DFT results

| compound | case | method | remark | X-ray absorption onset E_onset at the O K edge (0.25 Mb criterion) [eV] | spectral centroid E_c of the oxygen K-edge absorption in the range 528 to 548 eV [eV] | X-ray absorption peak energy E_p (O K edge, 1st of 3 peaks) [eV] | O K-edge absorption peak energy (2nd of 3 peaks) [eV] | E_peak (O K-edge absorption, peak 3 of 3) [eV] |
|---|---|---|---|---|---|---|---|---|
| amorphous phase of In-Ga-Zn-O with 2:1:2 cation stoichiometry | O atom (of a hydroxyl; neighbours Ga at 1.86 Å (which has 4 O), Zn at 2.00 Å (4 O); H at 0.975 Å; 0.97 Å from the defect) at interstitial H (charge +1; as a hydroxyl; nearest metals Ga at 2.4 Å, Zn at 2.4 Å, Ga at 2.9 Å, Zn at 3.0 Å and In at 3.3 Å), broadening = 1 eV, energy calibrated to expt. ZnO peak | LAK with a full core hole on r2SCAN geometries | such values missed their lab check; a learned potential made the glass | 533.90 | 539.49 | 536.7 | 543.0 | 545.9 |